Calculated properties

Q: What does r²SCAN with a full core hole give for an O atom (of a hydroxyl; neighbours Zn at 2.11 Å (which has 4 O), In at 2.35 Å (6 O), In at 2.44 Å (6 O); H at 0.972 Å; 0.97 Å from the defect) at interstitial H (charge +1; as a hydroxyl; nearest metals Zn at 2.4 Å, In at 2.8 Å, In at 2.8 Å, In at 2.9 Å and In at 3.2 Å) in amorphous indium-zinc oxide (2:1 In:Zn) (1 eV broadening, energies calibrated against the measured ZnO peak) (remark: not checked against measurements; a learned potential made the glass)?
A: The peak cross-section of the O K-edge absorption (1st of 3 peaks) is 1.62 Mb, the peak cross-section of the O K-edge absorption (2nd of 3 peaks) is 0.75 Mb and the peak cross-section of the O K-edge absorption (3rd of 3 peaks) is 0.68 Mb.

Q: What does r²SCAN with half a core hole give for an O atom (neighbours Ga at 1.84 Å (which has 4 O), Ga at 1.88 Å (4 O), Zn at 2.00 Å (5 O)) in amorphous oxide with a metal composition of In:Ga:Zn = 3:2:1 (melt-quench model no. 8, without defects, 1 eV smearing, energy calibration from the experimental ZnO peak position) (remark: not checked against measurements; a learned potential made the glass)?
A: The peak cross-section of the O K-edge absorption (1st of 2 peaks) is 0.98 Mb and the peak cross-section of the O K-edge absorption (2nd of 2 peaks) is 1.23 Mb.

Task: estimate the LAK with a full core hole on r²SCAN geometries result for an O atom (neighbours Ga at 1.83 Å (which has 4 O), Ga at 1.88 Å (4 O), Zn at 1.97 Å (5 O)) in amorphous gallium-zinc oxide (1:1 Ga:Zn) (melt-quench model no. 7, without defects, 1 eV smearing, energy calibration from the experimental ZnO peak position) (remark: not checked against measurements; a learned potential made the glass).
Answer: peak cross-section of the O K-edge absorption (1st of 3 peaks) 1.30 Mb, peak cross-section of the O K-edge absorption (2nd of 3 peaks) 0.90 Mb and peak cross-section of the O K-edge absorption (3rd of 3 peaks) 0.46 Mb

Task: estimate the r²SCAN with half a core hole result for an O atom (neighbours Ga at 1.87 Å (which has 4 O), In at 2.09 Å (5 O), In at 2.21 Å (7 O), Zn at 2.44 Å (5 O)) in amorphous oxide with a metal composition of In:Ga:Zn = 1:1:2 (melt-quench model no. 5, without defects, 1 eV smearing, energy calibration from the experimental ZnO peak position) (remark: not checked against measurements; a learned potential made the glass).
Answer: peak cross-section of the O K-edge absorption (1st of 2 peaks) 0.61 Mb and peak cross-section of the O K-edge absorption (2nd of 2 peaks) 1.30 Mb

Q: What does LAK with a full core hole on r²SCAN geometries give for an O atom (of a hydroxyl; neighbours In at 2.12 Å (which has 5 O), In at 2.14 Å (5 O), In at 2.63 Å (6 O); H at 0.991 Å; 0.99 Å from the defect) at interstitial H (charge +1; as a hydroxyl; nearest metals Ga at 2.6 Å, In at 2.7 Å, In at 2.8 Å, In at 2.9 Å and Zn at 3.3 Å) in amorphous In-Ga-Zn oxide (In:Ga:Zn = 5:1:6) (1 eV broadening, energy scale calibrated to ZnO's measured peak) (remark: not checked against measurements; a learned potential made the glass)?
A: The peak cross-section of the O K-edge absorption (1st of 3 peaks) is 0.80 Mb, the peak cross-section of the O K-edge absorption (2nd of 3 peaks) is 1.44 Mb and the peak cross-section of the O K-edge absorption (3rd of 3 peaks) is 0.36 Mb.

Q: What does r²SCAN with half a core hole give for an O atom (neighbours In at 2.13 Å (which has 6 O), In at 2.19 Å (6 O), In at 2.25 Å (6 O), In at 2.28 Å (6 O)) in amorphous-phase In₂O₃ (melt-quench model no. 7, without defects, 1 eV smearing, energy calibration from the experimental ZnO peak position) (remark: not checked against measurements; a learned potential made the glass)?
A: The peak cross-section of the O K-edge absorption (1st of 2 peaks) is 0.98 Mb and the peak cross-section of the O K-edge absorption (2nd of 2 peaks) is 1.29 Mb.

Q: What does r²SCAN with half a core hole give for an O atom (neighbours In at 2.04 Å (which has 5 O), In at 2.07 Å (6 O), In at 2.11 Å (5 O)) in amorphous indium-zinc oxide (5:1 In:Zn) (1 eV broadening applied, energies calibrated with the experimental ZnO peak, for defect-free quenched realization 5 after reorganising to a lower-energy structure) (remark: not checked against measurements; a learned potential made the glass)?
A: The peak cross-section of the O K-edge absorption (1st of 4 peaks) is 0.91 Mb, the peak cross-section of the O K-edge absorption (2nd of 4 peaks) is 0.79 Mb, the peak cross-section of the O K-edge absorption (3rd of 4 peaks) is 0.69 Mb and the peak cross-section of the O K-edge absorption (4th of 4 peaks) is 0.68 Mb.

Task: estimate the r²SCAN with a full core hole result for an O atom (neighbours Ga at 1.93 Å (which has 4 O), In at 2.22 Å (6 O), Zn at 2.22 Å (4 O), In at 2.34 Å (6 O); 3.91 Å from the defect) at an O vacancy (charge +2; the missing O was bonded to 1 In and 2 Ga; nearest metals In at 1.9 Å, Ga at 2.5 Å, Ga at 2.6 Å, Ga at 3.0 Å and Ga at 3.3 Å) in amorphous oxide with a metal composition of In:Ga:Zn = 2:3:1 (1 eV broadening, energies calibrated against the measured ZnO peak) (remark: not checked against measurements; a learned potential made the glass).
Answer: peak cross-section of the O K-edge absorption (the only peak) 1.27 Mb

Q: What does r²SCAN with a full core hole give for an O atom (neighbours Ga at 1.88 Å (which has 4 O), Zn at 1.93 Å (4 O), Zn at 2.08 Å (4 O), Zn at 2.11 Å (4 O); 2.5 Å from the defect) at an O vacancy (charge +2; the missing O was bonded to 1 In, 1 Ga and 2 Zn; nearest metals Zn at 2.1 Å, In at 2.2 Å, Zn at 2.3 Å, Ga at 2.6 Å and Ga at 3.6 Å) in amorphous InGaZnO4 (cooled at 3 K/ps) (1 eV broadening, energy scale calibrated to ZnO's measured peak) (remark: not checked against measurements; a learned potential made the glass; includes a lasting rearrangement of the glass)?
A: The peak cross-section of the O K-edge absorption (1st of 3 peaks) is 1.17 Mb, the peak cross-section of the O K-edge absorption (2nd of 3 peaks) is 1.00 Mb and the peak cross-section of the O K-edge absorption (3rd of 3 peaks) is 0.62 Mb.

Task: estimate the LAK with a full core hole on r²SCAN geometries result for an O atom (neighbours Ga at 1.86 Å (which has 4 O), Ga at 1.87 Å (4 O), Zn at 1.97 Å (4 O); 2.23 Å from the defect) at an O vacancy (charge +2; the missing O was bonded to 2 Ga and 1 Zn; nearest metals Ga at 2.0 Å, Zn at 2.4 Å, Ga at 2.9 Å, Ga at 3.0 Å and Ga at 3.1 Å) in amorphous gallium-zinc oxide (5:1 Ga:Zn) (1 eV broadening, energies calibrated against the measured ZnO peak) (remark: not checked against measurements; a learned potential made the glass; includes a lasting rearrangement of the glass).
Answer: peak cross-section of the O K-edge absorption (1st of 2 peaks) 1.38 Mb and peak cross-section of the O K-edge absorption (2nd of 2 peaks) 1.04 Mb

Task: estimate the r²SCAN with a full core hole result for an O atom (neighbours Ga at 1.81 Å (which has 4 O), In at 2.13 Å (5 O), In at 2.15 Å (7 O); 2.25 Å from the defect) at an O vacancy (charge +2; the missing O was bonded to 2 In and 2 Ga; nearest metals Ga at 2.2 Å, In at 2.6 Å, In at 2.7 Å, Ga at 2.7 Å and Ga at 3.4 Å) in amorphous indium-gallium oxide (2:1 In:Ga) (1 eV broadening, energies calibrated against the measured ZnO peak) (remark: not checked against measurements; a learned potential made the glass).
Answer: peak cross-section of the O K-edge absorption (1st of 2 peaks) 1.06 Mb and peak cross-section of the O K-edge absorption (2nd of 2 peaks) 0.74 Mb

Task: estimate the r²SCAN with a full core hole result for an O atom (neighbours Ga at 1.82 Å (which has 4 O), Ga at 1.88 Å (4 O), Zn at 1.96 Å (3 O); 2.97 Å from the defect) at an O vacancy (charge 0; the missing O was bonded to 1 In and 2 Zn; nearest metals Zn at 1.8 Å, In at 1.8 Å, Zn at 1.8 Å, In at 3.4 Å and In at 3.4 Å) in amorphous oxide with a metal composition of In:Ga:Zn = 1:3:2 (1 eV broadening, energies calibrated against the measured ZnO peak) (remark: not checked against measurements; a learned potential made the glass).
Answer: peak cross-section of the O K-edge absorption (1st of 2 peaks) 1.07 Mb and peak cross-section of the O K-edge absorption (2nd of 2 peaks) 1.00 Mb